Calculated properties

Crystal & Space group & Theory & DD-r2SCANH minimum direct gap minus fundamental gap [eV] \\
\hline
trigonal CsPbBiBr6 & P312 & DD-r2SCANH with spin-orbit coupling & 0.10 \\
BaSr2Cl6 & Immm & DD-r2SCANH with spin-orbit coupling & 0.07 \\
rhombohedral aluminum arsenite & R-3 & DD-r2SCANH with spin-orbit coupling & 0.64 \\
spodumene (LiAlSi2O6) & - & DD-r2SCANH & 0.10 \\